DFT results

Within scalar-relativistic LDA, an isolated neutral Sc–Br atom pair (lowest-lying state found, measured from the free-atom dissociation limit) (remark: not checked against measurements) is found to have a pair potential V(r) at r = 1.2 Å of 51.91 eV, a pair potential V(r) at r = 1.3 Å of 33.83 eV, a pair potential V(r) at r = 1.4 Å of 20.99 eV, a pair potential V(r) at r = 1.5 Å of 12.22 eV, a pair potential V(r) at r = 1.6 Å of 6.185 eV and a pair potential V(r) at r = 1.8 Å of -0.747 eV.
Within DFT-PBEsol, wurtzite GaN with Mg on 12.5% of the cation sites and Hf on 12.5% of the cation sites (stress-free, one quasi-random Ga36Mg6Hf6N48 cell) (remark: the same calculation in r2SCAN+rVV10 missed its lab check) is found to have a basal-plane high-frequency permittivity ε_∞,11, 3 ∥ c of 6.03 and an extraordinary component of the high-frequency dielectric tensor, E ∥ c of 6.33.
Within scalar-relativistic r2SCAN, an isolated pair of neutral O and Ga atoms (lowest electronic state found) is found to have a highest occupied orbital eigenvalue ε_H at 0.4 Å of -2.96 eV, a highest occupied orbital eigenvalue ε_H at 0.45 Å of -2.74 eV, a highest occupied orbital eigenvalue ε_H at 0.5 Å of -2.54 eV, a highest occupied orbital eigenvalue ε_H at 0.6 Å of -2.23 eV, a highest occupied orbital eigenvalue ε_H at 0.7 Å of -1.67 eV and a highest occupied orbital eigenvalue ε_H at 0.8 Å of -1.99 eV.
the gas-phase dissociation Al(SiMe3)Cl → Al(SiMe3) + Cl was studied in CCSD(T)//ωB97X-D3(BJ) (remark: not checked against measurements), where its ΔE_diss(0 K) equals 3.95 eV.